Computed values

formula  system  theory  remark  log10 k_r (s⁻¹, ZPE-corrected, T = 125 °C)  log10 k_r (s⁻¹, ZPE-corrected, T = 400 °C)
regular O atom near the interface of HfO2/SiO2 on Si(001)  1.0 Å into the amorphous SiO2 from interface 1, the upper (001) face of Si against SiO2, total charge +1, reaction: H in a bond of the channel → H on the interface's O  HSE06 + transition-state theory with a kT/h prefactor  one path at one site in one model; not checked against measurements  -0.6  5.2
SiO2 on Si(001)  Si dangling bond (backed by three Si, a centre of the Pb family) near the interface, 0.9 Å into the Si from interface 1, total charge +1, reaction: Si-H + H on an anion → bare Si + H2  HSE06 + transition-state theory with a kT/h prefactor  one path at one site in one model; the H2 is bound to the site; may include a change elsewhere in the stack; this method missed its lab check  7.1  9.7
three-coordinated Si bonded to one Ge, one O and one Si near the interface of HfO2/SiO2 on Si0.75Ge0.25(001) biaxially strained to Si  0.6 Å into the Si0.75Ge0.25 from interface 1, the upper (001) face of Si0.75Ge0.25 against SiO2, total charge 0, reaction: Si-H + NH3 → Si-NH2 + H2  r2SCAN + transition-state theory with a kT/h prefactor  one path at one site in one model; an end point may not be fully relaxed; the products have a lower arrangement; not checked against measurements  0.3  5.7
trivalent Si center back-bonded to two N atoms and one O atom near the Si(001)/Si4O5N2 interface  4.1 Å into the amorphous Si4O5N2 from interface 1, total charge 0, reaction: Si-Cl + H2O → Si-OH + HCl  r2SCAN + transition-state theory with a kT/h prefactor  one path at one site in one model; an end point may not be fully relaxed; not checked against measurements  2.2  6.8
V_O defect in the interface region of Al2O3 on Al0.25Ga0.75N(0001)  1.1 Å into the amorphous Al2O3 from interface 2, the N face, (000-1), of Al0.25Ga0.75N against Al2O3, total charge +1, reaction: H in the O vacancy → the vacancy + H on a nearby anion  r2SCAN + transition-state theory with a kT/h prefactor  one path at one site in one model; the products have a lower arrangement; not checked against measurements  6.0  9.1
non-defect O atom near the interface of a-InGaZn4O7 with an a-Al2O3 overlayer  1.3 Å into the amorphous Al2O3 from interface 2, total charge +1, reaction: O-H → H on another O, sought towards the channel's middle  r2SCAN + transition-state theory with a kT/h prefactor  one path at one site in one model; the products have a lower arrangement; not checked against measurements  10.6  11.8
near-interfacial Si DB (back bonds to 2 O and 1 Si) in the SiO2/Si0.75Ge0.25(110) structure with Si0.75Ge0.25 constrained in-plane to the Si lattice  1.4 Å into the amorphous SiO2 from interface 1, total charge 0, reaction: Si• + H2O → Si-OH + H  LC-ωPBE + transition-state theory with a kT/h prefactor  one path at one site in one model; the released atom ends up bonded, not free; an end point may not be fully relaxed; more than one step, with one saddle converged; not checked against measurements  -0.7  5.1
near-interface oxygen vacancy in a-HfO2/a-InGaZn4O7  2.9 Å into the amorphous InGaZn4O7 from interface 2, total charge 0, reaction: the O vacancy + H2 → 2 H on its cations  HISS + transition-state theory with a kT/h prefactor  one path at one site in one model; not checked against measurements  -8.4  0.5
near-interface oxygen vacancy in a-La2O3/a-SiO2  1.8 Å into the amorphous La2O3 from interface 1, total charge 0, reaction: the O vacancy + H2 → 2 H on its cations  RPBE + transition-state theory with a kT/h prefactor  one path at one site in one model; the products have a lower arrangement; a lower spin state wasn't relaxed; not checked against measurements  -18.8  -5.6
regular Ge-O bond near the interface of GeO2 on Ge(001)  1.4 Å into the amorphous GeO2 from interface 1, total charge 0, reaction: Ge-O + HF → Ge-F + H-O  HSE06 + transition-state theory with a kT/h prefactor  one path at one site in one model; may include a change elsewhere in the stack; not checked against measurements  5.2  8.6
near-interface oxygen vacancy in a-Al2O3/a-InGa3Zn2O8  0.3 Å into the amorphous InGa3Zn2O8 from interface 1, total charge 0, reaction: the O vacancy + H2 → 2 H on its cations  r2SCAN+rVV10 + transition-state theory with a kT/h prefactor  one path at one site in one model; the products have a lower arrangement; not checked against measurements  4.8  8.3
regular Al-O bond near the interface of amorphous Al2O3 on β-Ga2O3(-201)  1.7 Å into the amorphous Al2O3 from interface 1, total charge 0, reaction: among the atoms of Al-O + H2, a step that breaks Al-O and forms Al-H  r2SCAN+rVV10 + transition-state theory with a kT/h prefactor  one path at one site in one model; a more direct path may be much lower; an end point may not be fully relaxed; not checked against measurements  9.3  11.0
As dangling bond backed by one As atom, one Ga atom and one In atom near the Al2O3 interface with the As-terminated (001) face of In0.5Ga0.5As  1.3 Å into the In0.5Ga0.5As from interface 1, the upper As-terminated (001) face of In0.5Ga0.5As against Al2O3, total charge +1, reaction: As-H + H on an anion → bare As + H2  HSE06 + transition-state theory with a kT/h prefactor  one path at one site in one model; not checked against measurements  -1.4  4.6
an O vacancy near the interface of amorphous HfO2 on amorphous InGa3Zn2O8  2.0 Å into the amorphous HfO2 from interface 1, total charge +1, reaction: H in the O vacancy → the vacancy + H on a nearby anion  HISS + transition-state theory with a kT/h prefactor  one path at one site in one model; may include a change elsewhere in the stack; the products have a lower arrangement; not checked against measurements  10.9  11.9
an N dangling bond (backed by two Si) near the interface of Si3N4 on the polar faces of Al0.25Ga0.75N  4.8 Å into the amorphous Si3N4 from interface 2, the N face, (000-1), of Al0.25Ga0.75N against Si3N4, total charge 0, reaction: N• + H2 → N-H + H  r2SCAN + transition-state theory with a kT/h prefactor  one path at one site in one model; not checked against measurements  8.5  10.5
near-interface oxygen vacancy in a-Al2O3/a-InGaZnO4  0.2 Å into the amorphous InGaZnO4 from interface 1, total charge +1, reaction: H in the O vacancy → the vacancy + H on a nearby anion  r2SCAN + transition-state theory with a kT/h prefactor  one path at one site in one model; the products have a lower arrangement; not checked against measurements  0.8  6.0